r²SCAN gives Hf4Ni3P8 in P-4m2 an interband part of Im ε(ω) at a photon energy of 0.5 eV of 73, an interband part of Im ε(ω) at a photon energy of 0.75 eV of 46, an interband part of Im ε(ω) at a photon energy of 1 eV of 44, an interband part of Im ε(ω) at a photon energy of 1.25 eV of 36, an interband part of Im ε(ω) at a photon energy of 1.5 eV of 27 and an interband part of Im ε(ω) at a photon energy of 2 eV of 18. r²SCAN+rVV10 predicts that Pu2BrCl4 in R-3m has a volume per atom of 28.8 A^3/atom.